[HSE06] strontium titanium trioxide (P4mm): theoretical band-gap energy = 3.27 eV; vs experiment: SrTiO3 (perovskite): band gap 3.2 eV (approximate value)
[PBE] SiGe (Pmma), 4:4 superlattice: theoretical band-gap energy = 0.37 eV; vs experiment: Si0.5Ge0.5 (alloy, amorphous): optical gap 1.43 eV (film, hydrogenated a-Si,Ge:H, about 50 at.% Ge, magnetron sputtered, Tauc plot)